First-principles data

Q: What does rev-vdW-DF2//r2SCAN+rVV10 give for the reaction ZrCl4 → ZrCl3* + Cl* at a full inhibitor layer of (dimethylamino)trimethylsilane (bound by SiMe3(NMe2) → SiC5H14N* + ½ H2; 2.0 per nm²), less one molecule per cell, on bare W(110) surface (slab cell with a surface area of 1.48 nm²) (remark: not checked against measurements)?
A: The ΔE‡ relative to the separated reactants is -3.20 eV, the activation barrier from the adsorbed state is 0.35 eV and the ΔE, separated reactants → adsorbed products is -3.21 eV.

Q: What does RPBE//r2SCAN+rVV10 give for the (111) surface of cubic bixbyite Y2O3, initially clean, following adsorption of 9.3 HF nm⁻² (A = 1.94 nm² per surface cell) (remark: a rebuilt layer, which a real surface needn't reach)?
A: The change in the vacuum level from the unmodified surface, with potentials aligned deep in the slab is -0.22 eV.

Q: What does RPBE + transition-state theory with a kT/h prefactor give for a regular Hf-O bond near the interface of orthorhombic Hf0.5Zr0.5O2(100) on amorphous SiO2 (0.2 Å into the orthorhombic Hf0.5Zr0.5O2 from interface 1, total charge 0, reaction: Hf-O + H2 → Hf-H + H-O) (remark: one path at one site in one model; not checked against measurements)?
A: The log10 of the ZPE-corrected forward rate constant in s⁻¹ at 125 °C is -21.2, the log10 of the ZPE-corrected forward rate constant in s⁻¹ at 400 °C is -7.0, the log10 of the backward rate constant in s⁻¹, including ZPE correction, at 125 °C is -13.8 and the log10 of the backward rate constant in s⁻¹, including ZPE correction, at 400 °C is -2.7.

Q: What does ωB97M-V//ωB97X-D3(BJ) give for the reactant complex (RC) for the ligand-exchange reaction WOCl4 + AlH(CH3)2 → WH(O)Cl3 + Al(CH3)2Cl in the gas phase (in the singlet electronic state) (remark: not checked against measurements)?
A: The enthalpy minus the summed enthalpies of the isolated reactants, all at 298 K is -96.8 kJ/mol.